DFT results

[r2SCAN] tetragonal lead titanium tin oxide Pb2TiSnO6 (space group I4mm): a = 5.676 Å, cell length c = 8.098 Å, ρ_calc = 8.617 g/cm³, mean NN distance = 2.085 Å, minimum first-shell distance around O = 1.886 Å, distance from oxygen to the furthest atom in its first coordination sphere = 2.056 Å
[PET-MAD-S 1.6 (machine-learned potential)] cubic Ag-Au-Sn compound AgAu2Sn (space group F-43m): average volume per atom = 19.2 Å^3/atom
[r2SCAN] AlB2-type HfB2 (space group P6/mmm), +1.6% uniaxial strain along [0001], other dimensions held: DOS within ~0.2 eV of E_F = 0.097 states/eV per atom, strain energy E_s = 3.495 meV per atom, longitudinal stress in uniaxial tension (+) or compression (−) = 7.214 GPa
[PBE] orthorhombic ruthenium vanadium oxide RuV3O8 (space group Cmmm) (remark: doubtful): net magnetic moment μ = 0.08 μ_B/atom